Measurements on unstrained TiO2 (rutile, P42/mnm) find a band gap of 3.0 eV. Calculations on rutile (TiO2) (-0.5% biaxial strain parallel to (001)) with LDA yield a calculated energy gap of 1.81 eV.